Within SevenNet-l3i5 (machine-learned potential), ordered Sn0.125Si0.375Ge0.5 [#42] is found to have an energy relative to the composition-weighted average of SnGe and SiGe in their Pmma forms of 30.11 meV/atom.